Calculated properties

r2SCAN+rVV10 predicts that Zr₃BeP₂ in Pnma, no. 62 has a bulk elastic modulus of 157 GPa.
r2SCAN+rVV10 predicts that Fe₃Ni₂N in P4₁32, no. 213 has a maximum magnetic moment on an individual atom of 2.58 μ_B, a saturation magnetic polarisation J_s of 1.81 T, a magnitude of the spin polarisation P at the Fermi energy of 85 % and a ferromagnetic stabilization energy relative to the lowest competing magnetic order of 109 meV per magnetic atom.